Interstitial Ti in zinc-blende ZnS [F-43m] was studied in r²SCAN, where its distance between Ti and its nearest neighbor S in the +4 charge state equals 2.25 Å, its distance between Ti and its nearest neighbor S in the +3 charge state equals 2.32 Å, its distance between Ti and its nearest neighbor Zn in the +2 charge state equals 2.60 Å and its distance between Ti and its nearest neighbor Zn in the +1 charge state equals 2.57 Å.